| Crystal | Symmetry | Case | Functional | Remark | Ionization energy [eV] |
|---|---|---|---|---|---|
| O8 W2 Zr1 | - | N-on-O substitution (1-fold site) in a sheet, 1 of 24 replaced | DFT-r2SCAN | - | 8.08 |
| F8 Hf1 Sn2 | - | neutral missing F atom (site 3 of 3) in a sheet, simulation box of 33 atoms | vdW-DF-C09 | doubtful | 4.10 |
| In2MnNiO6 | P21/c | (010) surface, 10.6 Å film | r2SCAN+rVV10 | - | 6.16 |
| Cu2V2O7 | Fdd2 | (010) surface, 10.2 Å film | DFT-HSE06 | not the ground state | 7.88 |